According to DFT-PBE, ScInO3 (space group R3c, #161) has a total (electronic + ionic) dielectric constant of 18. Measurements on GaP (F-43m) find an ionisation energy of 6.01 eV. At the PBE0@PBE level, the (11-20) facet of GaP (space group R-3m, #166) (5.8 Å thin film) shows a VBM depth below vacuum of 5.7 eV. According to MACE-MPA-0 (machine-learned potential), Pb substituting for In in InGaAl2Sb4 (space group P1) (1 in 4) has a substitution energy of 0.6 eV. Experiment gives bulk ZnO (zinc blende, F-43m) a band gap of 3.27 eV. At the DFT-PBEsol level, the (110) facet of B3 ZnO (4.8 Å thin film) shows a calculated minimum direct band gap of 1.487 eV. Experiment gives PbTe (cubic, Fm-3m) an electron affinity of 4.6 eV (298 K). At the DFT-r2SCAN level, the (001) surface of rock-salt PbTe (space group Fm-3m) (9.6 Å film) shows an electron affinity (EA) of 3.6 eV. At the DFT (LDA) level, a sheet of WSSe (space group P-3m1) (2 layers) shows an electron affinity (EA) of 4.6 eV. At the DFT-PBEsol level, HfZrO4 (space group P21) shows an enthalpy of formation of -3.6 eV per atom. At the DFT-PBE level, the (110) surface of CoNi2Cu3 (space group Pmmm) (6.2 Å film) shows a mean nearest-neighbor separation of 2.477 Å, an extent of the slab's atomic coordinates along the surface normal of 4.189 Å and a minimum atomic pair distance r_min of 2.419 Å. According to DFT-PBE, the (001) facet of ZrTi2N3 (space group Immm, #71) (4.6 Å thin film) has an E_vac − E_F of 3.5 eV. According to DFT-PBE, a (001)-oriented film of TiSi2 (around 11 angstroms thick, outermost titanium swapped out for tantalum) has an E_vac − E_F of 4.0 eV. At the DFT (LDA) level, a (010) film of PtNiSi2 (about 11 Å thick (on the ordered crystal's own axes), with Ge for the outermost Si) shows a density of states within about 0.2 eV of the Fermi energy of 0.390 states/eV per atom. At the PET-OMat-S (machine-learned potential) level, Mn substituting for W in WTiSi2 (space group P-6m2) (1 in 9) shows a substitution energy of -0.6 eV. Measurements on bulk AgInSe2 (I-42d) find a band gap of 1.18 eV. At the LAK level, the (110) facet of chalcopyrite AgInSe2 (4.4 Å thin film) shows a calculated VBM–CBM gap of 2.2 eV. According to rigid-ion Morse (force field), Ba2ZrSnO6 (space group Fm-3m, #225) has a G_H of 96.31 GPa, a polycrystalline Young's modulus (Hill) of 242.0 GPa, a formation energy referenced to the Pm-3m phases of BaZrO3 and BaSnO3 of -0.746 meV per atom, a Poisson's ratio from the Hill-averaged bulk and shear moduli of 0.256, a longitudinal sound speed in the polycrystalline material of 6.625 km/s and a polycrystalline transverse sound velocity of 3.792 km/s. According to DFT-HSE06, the (110) facet of monoclinic NaOH (9.4 Å thin film) has an electron affinity (EA) of 1.2 eV. At the DFT-PBE level, the (11-20) surface of K4BePAs (space group R3m) (5.7 Å film) shows a calculated minimum direct band gap of 0.520 eV. According to PBE+rVV10L, the (11-20) surface of SiGe (space group P3m1) (7.9 Å film, hydrogen-capped) has an electron affinity (EA) of 3.4 eV. According to DFT-PBE, the (100) facet of Nb2VN3 (space group Pmn21, #31) (5.8 Å thin film) has a calculated VBM–CBM gap of 0.0 eV. At the DFT-HSE06 level, ordered Sn0.3Ge0.3Si0.4 (space group Cm, #8) (remark: doubtful: the step to a band edge, which was taken from another method's bands, may not hold here) shows a calculated VBM–CBM gap of 0.0 eV. At the HSE06@PBE level, Na2WO4 (space group Fd-3m, #227) shows a calculated VBM–CBM gap of 6.7 eV. According to LAK, substitutional N on the C site (next to 1 Hf and 3 Mo) in MoHf2C3 (space group P63mc, #186) (16.7% N-doped) (remark: doubtful: the average over energy may be far from the value at the Fermi level itself, and can even change the other way) has a density of states within about 0.4 eV of the Fermi energy of 0.621 states/eV per atom. According to DFT-PBEsol, Ru substituting for In (site 3 of 4) in In2AlP2Sb (space group P3m1) (1 in 12) (remark: doubtful: the moment doesn't fit the electron count, so bands are partly filled on this k-mesh) has a total spin moment per cell of 0.628 μB and a largest on-site spin moment of 0.230 μB. At the DFT-PBEsol level, Cl substituting for C in HfZrC2 (space group R-3m) (1 in 14) (remark: doubtful) shows a substitution energy of 0.1 eV. At the DFT (LDA) level, the neutral O self-interstitial in ordered Ba0.5Sr0.5RuO3 (space group Amm2, #38) (30-atom supercell) shows a density of states within about 0.4 eV of the Fermi energy of 0.562 states/eV per atom.